| Compound | Symmetry | Functional | Remark | Energy relative to the I4/mmm structure [meV/atom] |
|---|---|---|---|---|
| calcium peroxide | No. 225 | DFT-HSE06 | doubtful: it includes the strain energy of another functional's geometry | 1206 |
| TiNi3 | P21/m | OFR2 | doubtful: it includes the strain energy of another functional's geometry | 0.85 |
| Pt2CuZn | No. 65 | DFT-HSE06 | doubtful: it includes the strain energy of another functional's geometry | 8.01 |
| Ni2AgPb | No. 123 | RPA@r2SCAN | doubtful: it includes the strain energy of another functional's geometry | 52.10 |
| hcp indium | No. 194 | M06-SX | doubtful: it includes the strain energy of another functional's geometry | -4.90 |
| La3Au2 | P4/mbm | AM05 | doubtful: it includes the strain energy of another functional's geometry | -27.96 |
| MgIrLi2 | F-43m | RPA@r2SCAN | doubtful: it includes the strain energy of another functional's geometry | -37.47 |
| CaNi2Sb2 | No. 12 | WC | doubtful: it includes the strain energy of another functional's geometry | -17.52 |